With MS1, we obtain for Mg5STe4 [R3m] a hole mass (harmonic mean over directions) of 0.563 m_e.
With DFT (r2SCAN), we obtain for ordered Ba₀.₅Sr₀.₅AgP [P3̄m1, no. 164] a hole mass (harmonic mean over directions) of 0.121 m_e.
Calculations on ordered Hf₀.₈Zr₀.₂SSe [P3m1, no. 156] with DFT (r2SCAN) yield a hole mass (harmonic mean over directions) of 0.285 m_e.
With DFT-PBEsol, we obtain for ZnAsP [I2₁2₁2₁, no. 24] a hole mass (harmonic mean over directions) of 0.212 m_e.
With GLLB-SC, we obtain for SrCa₂Te₃ [P3̄m1, no. 164] a hole mass (harmonic mean over directions) of 0.406 m_e.
Calculations on YZnSbO [P4/nmm, no. 129] with DFT (r2SCAN) yield a hole mass (harmonic mean over directions) of 0.311 m_e.
Calculations on TlLiCu₂Br₄ [I222, no. 23] with DFT (r2SCAN) yield a hole mass (harmonic mean over directions) of 1.329 m_e.
With DFT-PBEsol, we obtain for Cs3LaSc2S6 [Cm] (remark: doubtful) a hole mass (harmonic mean over directions) of 0.709 m_e.
With DFT-PBEsol, we obtain for SrCaPI [R3m, no. 160] a hole mass (harmonic mean over directions) of 0.661 m_e, a shear modulus (Hill average) of 20.91 GPa, a Young's modulus (Hill average) of 52.07 GPa, an elastic constant C11 of 68.82 GPa and an elastic constant C12 of 19.86 GPa.
Calculations on Pb₃Hg₂S₃Te₂ [R3m, no. 160] with DFT (r2SCAN) (remark: doubtful: the gap is so narrow that the bands may be inverted) yield a hole mass (harmonic mean over directions) of 0.457 m_e.
With r²SCAN+rVV10, we obtain for Rb2ICl [Amm2] a hole mass (harmonic mean over directions) of 1.786 m_e and an energy of mixing from RbI and RbCl in the P63/mmc structure of 23.08 meV/atom.
Calculations on ScHOSe [P2₁/m, no. 11] with DFT-PBEsol yield a hole mass (harmonic mean over directions) of 0.615 m_e, a shear modulus (Hill average) of 29.12 GPa, a Young's modulus (Hill average) of 77.63 GPa, a Poisson's ratio (Hill average) of 0.333 and a longitudinal speed of sound in a polycrystal of 5.263 km/s.
With optB88-vdW, we obtain for BiIn₂LaTe₆ [Cm, no. 8] (remark: doubtful) a hole mass (harmonic mean over directions) of 0.380 m_e.
With DFT-PBEsol, we obtain for Ge5SiN8 [F-43m] a hole mass (harmonic mean over directions) of 0.689 m_e, a shear modulus (Hill average) of 180.4 GPa, a Young's modulus (Hill average) of 435.5 GPa, an elastic constant C11 of 408.9 GPa and an elastic constant C12 of 166.8 GPa.
Calculations on K₂TlInCl₈ [I4̄, no. 82] with r²SCAN+rVV10 (remark: doubtful) yield a hole mass (harmonic mean over directions) of 2.548 m_e.
With DFT-PBEsol, we obtain for ZnTlAs₃O₆ [R3, no. 146] (remark: doubtful) a hole mass (harmonic mean over directions) of 1.146 m_e.